{"formula": "Sn4SbAs2", "sg": "I-42m", "case": "(101) surface, 15.7 Å film", "xc": "r2SCAN", "theoretical band gap [eV]": 0.00}
{"formula": "monoclinic Zr₂TiC₂", "sg": "C2/m", "xc": "HSE12s", "theoretical band gap [eV]": 0.00}